Calculations on the (100) facet of ordered AlP0.4As0.6 (C2) (thickness t = 4.4 Å) with vdW-DF-cx (remark: doubtful: it includes the strain energy of another functional's geometry) yield a surface energy of 1.6 J/m^2. With rev-vdW-DF2, we obtain for a Sn atom occupying a Sc lattice site (SnSc) in ScSCl (Pmmn) (1-in-8 replacement) (remark: doubtful) an energy of substitution of 4.8 eV. With DFT (r2SCAN), we obtain for a neutral vacancy on the Zr sublattice (VZr) in ordered Zr0.2Ti0.8Fe (P4/mmm) (supercell of 40 atoms) (remark: doubtful: the result may have an error that comes from the set-up or the analysis) an average outward breathing displacement of the defect's nearest neighbours of -0.009 angstrom. With hybrid DFT (HSE06), we obtain for the (001) surface of CaSn2Te3 (Immm) (13.4 Å film) a surface energy of 0.4 J/m^2. Calculations on W substituting for Si in MgCu2SiSe4 (Pmn21) (1 in 4) with DFT (r2SCAN) yield an energy of substitution of 2.1 eV. Calculations on a 2D form of PdSeO3 with vdW-DF-C09 yield an ionisation energy of 4.7 eV. With hybrid DFT (HSE06), we obtain for Si substituting for Al in Ti7Al (Fm-3m) (1 in 4) (remark: doubtful: it includes the strain energy of another functional's geometry) an energy of substitution of -0.6 eV. Calculations on the (010) surface of Pb6Se5Te (C2/m) (19.6 Å film) with DFT (PBEsol) yield a surface energy of 0.4 J/m^2. Calculations on the (11-20) surface of In4P2AsSb (P3m1) (10.7 Å film) with PET-OMat-S+D3(BJ) (machine-learned potential) yield a surface energy of 0.6 J/m^2. With r²SCAN+rVV10, we obtain for Pb4SnGeBr12 (C2/m) a mean bond length at the Sn site for 6-fold coordination of 3.007 angstrom and a mean bond length at the Ge site for 6-fold coordination of 2.857 angstrom. With r²SCAN+SOC, we obtain for neutral interstitial He (He_i) in ordered IrGa0.75Al0.25 (P4/mmm) (supercell of 32 atoms) (remark: doubtful) a density of states within about 0.4 eV of the Fermi energy of 0.243 states/eV per atom. With PBEsol+D3, we obtain for ordered In0.8Al0.2P0.4Sb0.6 (C2) (remark: doubtful: the gap is so narrow that the bands may be inverted) a harmonic mean of the directional hole effective masses of 0.051 m_0. With DFT (r2SCAN), we obtain for a K atom occupying a Ba lattice site (KBa) in BaPt2Ga2 (I4/mmm) (1-in-5 replacement) a density of states within about 0.4 eV of the Fermi energy of 0.489 states/eV per atom. Calculations on a (111) slab of TaH2 (thickness ≈ 10 Å, Cl substituted for the outermost H) with MS-B86bl yield an E_vac − EF of 3.4 eV. With MS1, we obtain for FeN2 (Pnnm) a net magnetic moment μ of 0.0 μ_B/atom. With DFT (r2SCAN), we obtain for Na3BrI2 (I4/mmm) (remark: doubtful) a harmonic mean of the directional hole effective masses of 0.927 m_0.